We ran rMS-RPBEl on NbTa<sub>5</sub> (Cmmm) and found that its mean density of states in a window of roughly ±0.2 eV centred on E<sub>F</sub> is 1.354 states/eV per atom.

We ran DFT (r2SCAN) on SnYCd<sub>2</sub>N (P4/mmm) and found that its formation enthalpy is -0.4 eV atom⁻¹.

We ran rVV10 on Heusler InPd<sub>2</sub>Hf and found that its formation enthalpy is -0.6 eV atom⁻¹.

We ran DFT (PBEsol) on Sn2Ge7Si (Imm2) and found that its mean density of states in a window of roughly ±0.4 eV centred on E<sub>F</sub> is 0.059 states/eV per atom.

When Ga2AlInN2As2 (Pm) is calculated with PET-OMAD-S (machine-learned potential), the cell volume per atom is 17 Å³/atom.

We ran SevenNet-l3i5 (machine-learned potential) on LaAcRb<sub>2</sub>Se<sub>4</sub> (P2/m) and found that its cell volume per atom is 36 Å³/atom.

When AuAgICl (Cm) is calculated with G0W0+BSE, the refractive index n at 589 nm with electron-hole interaction is 2.198.

When Pb<sub>2</sub>GeSn (Pmm2) (at p = 4.5 GPa) is calculated with hybrid DFT (HSE06), the mean density of states in a window of roughly ±0.2 eV centred on E<sub>F</sub> is 0.136 states/eV per atom.